DFT results

## Nb7Ni6 [R-3m], (0001) surface
r2SCAN meta-GGA results
surface energy σ: 2.40 J m⁻²

## Ce2Cu2Zn [C2/m], (111) surface
r2SCAN meta-GGA results
surface energy σ: 1.13 J m⁻²

## CsPI3 [P21/c], (011) face
r²SCAN+rVV10 results
surface energy σ: 0.21 J m⁻²

## Ba3Nb4O12 [Im-3m], (211) face
r²SCAN+rVV10 results
surface energy σ: 1.41 J m⁻²

## BaAuO2 [C2/m], (021) face
r2SCAN meta-GGA results
surface energy σ: 0.63 J m⁻²

## Cu8Ga7SbO16 [P1], (010) face
r2SCAN meta-GGA results
remark: perhaps lowered by a distortion
surface energy σ: 0.71 J m⁻²

## ScZr2N2 [Immm], (105) face
r2SCAN meta-GGA results
surface energy σ: 1.67 J m⁻²

## La3Pd4Al7 [C2/m], (20-3) face
r²SCAN+rVV10 results
remark: perhaps lowered by a distortion
surface energy σ: 1.30 J m⁻²

## Y24Al7RuO48 [Cm], (021) face
r2SCAN meta-GGA results
surface energy σ: 1.12 J m⁻²

## TiGeSi [Cmcm], (131) face
r2SCAN meta-GGA results
surface energy σ: 1.22 J m⁻²

## Nb4ZnSi [P4/mcc], (101) face
r2SCAN meta-GGA results
surface energy σ: 2.43 J m⁻²

## Mg3Hg2Se5 [C2], (221) face
r²SCAN+rVV10 results
surface energy σ: 0.49 J m⁻²

## AlTi2V2N3 [P63/mmc], (10-10) surface
r2SCAN meta-GGA results
surface energy σ: 1.83 J m⁻²

## Hf2CoAl3 [P63/mmc], (11-21) surface
r2SCAN meta-GGA results
surface energy σ: 2.07 J m⁻²

## Cu2GeSeS2 [Cmc21], (001) surface
r2SCAN meta-GGA results
remark: may be polar
surface energy σ: 0.40 J m⁻²

## Fe4Pt5 [I4/mmm], (411) face
r2SCAN meta-GGA results
surface energy σ: 2.02 J m⁻²